Q: What does PBEsol with the coupling to phonons give for LiPtZnAl (space group F-43m)?
A: The Sommerfeld constant γ is 3.68 mJ/(mol K²).

Q: What does r2SCAN meta-GGA give for Be1 La1 N2 (space group I$\bar{4}$2d, no. 122)?
A: The highest zone-centre vibrational wavenumber excluding the longitudinal-optical (LO) shift is 613 cm^-1 and the frequency of the lowest-lying optical mode is -67 cm^-1.